Cr₂TaNbC₄ (R-3m, no. 166), (11-20)-oriented surface, thickness t = 6.1 Å by r2SCAN → surface energy per unit area 3.28 J m-2
La₃Pt₄Cd₄ (Immm, no. 71) by PBEsol → theoretical energy band gap 0.00 eV
dilithium sulfate (Li₂SO₄) (Cmcm, no. 63), nitrogen at the oxygen position (2-fold site), substituted fraction x = 1/24 by r²SCAN+rVV10 → total magnetic moment per cell 1 μ_B, max. atomic spin moment m_s 0.527 μ_B
Sr4Mg3, (110) film, about 9 Å thick by PBEsol → theoretical energy band gap 0.00 eV
Cd6SeTe5 (P3m1), neutral Se-on-Te antisite (site 1 of 5), 36-atom cell by DSH → theoretical maximum gap around the Fermi energy 1.250 eV, theoretical gap between the highest occupied and lowest unoccupied levels 1.250 eV
ScNi₂Au (P4/mmm, no. 123), neutral antisite scandium on the nickel sublattice, 32-atom host supercell, chemical potentials taken from the elemental phases by PET-OMat-S (machine-learned potential) → E_f 0.83 eV
Rb2CdSnCl6 (R-3), Ba substituting for Rb, 1 in 8 by r²SCAN+D3(BJ) → theoretical maximum gap around the Fermi energy 2.531 eV, theoretical gap between the highest occupied and lowest unoccupied levels 0.000 eV
InGaF6 (R-3), (11-20) surface, 5.2 Å film by r2SCAN → theoretical energy band gap 4.67 eV
RhBiS₂ (R-3m, no. 166), neutral antisite bismuth on the sulfur sublattice, 28-atom host supercell, chemical potentials taken from the elemental phases by N12 (remark: doubtful: it includes the strain energy of another functional's geometry) → E_f 1.97 eV
LaCrF6 (Fm-3m), neutral Cu interstitial, 32-atom cell by LDA → total magnetic moment per cell 13 μ_B, max. atomic spin moment m_s 2.941 μ_B
Sc4CSb2 (I4/mmm), Sn substituting for Sb, 1 in 10 by HSE06 → density of states within about 0.4 eV of the Fermi energy 0.611 states/eV per atom
Mo₄Cr (I4/m, no. 87), (110)-oriented surface, thickness t = 14.6 Å by HISS → density of states within about 0.2 eV of the Fermi energy 0.539 states/eV per atom
CaPdCuGa (R3m, no. 160) by PBEsol → cell volume per atom 19.3 Å³ per atom
Ca₂Zn₂In (P4/mbm, no. 127), silver at the indium position, substituted fraction x = 1/6 by r²SCAN+SOC (remark: doubtful: it includes the strain energy of another functional's geometry) → substitution energy E_sub 0.78 eV
YMn₂Al₅ (I4/mmm, no. 139), neutral antisite yttrium on the aluminum sublattice (12-fold site), 32-atom host supercell, chemical potentials taken from the elemental phases by r2SCAN → E_f 1.33 eV
Sb₃Te₂Se₂ (C2/m, no. 12), (110)-oriented surface, thickness t = 12.2 Å by optB86b-vdW → density of states within about 0.2 eV of the Fermi energy 0.290 states/eV per atom
Zr₂W₂C₃ (R-3m, no. 166), (11-20)-oriented surface, thickness t = 7.8 Å by HSE06 (remark: doubtful: it includes the strain energy of another functional's geometry) → surface energy per unit area 3.13 J m-2
La₂Pd₃AlSi₄ (P-4m2, no. 115), neutral antisite silicon on the palladium sublattice (5-fold site), 30-atom host supercell by PBEsol → density of states within about 0.4 eV of the Fermi energy 0.316 states/eV per atom
Ti₄CuNiAl₆ (P-3m1, no. 164) by PBEsol → net magnetic moment μ 0.17 μ_B/atom
Ba₂CuO₂IBr (I4mm, no. 107) by r2SCAN → cell volume per atom 24.2 Å³ per atom
rhombohedral beta-CuCNS, vanadium at the copper position, with 25% vanadium by PBEsol (remark: doubtful) → theoretical maximum gap around the Fermi energy 0.653 eV; vs measured: CuCNS (β, R3m): optical gap = 3.6 eV (p-type, absorption edge at 345 nm, diffuse reflectance)
CsLiCdO2 (P-1), (010) surface, 22.5 Å film by HSE06 → surface energy per unit area 0.47 J m-2
Sc₄RuCo (I422, no. 97) by HSE06 → density of states within about 0.2 eV of the Fermi energy 0.651 states/eV per atom
Ca₂Pd₆Sb (C2/m, no. 12), (110)-oriented surface, thickness t = 9.7 Å by r²SCAN+D3(BJ)+SOC → WF 3.28 eV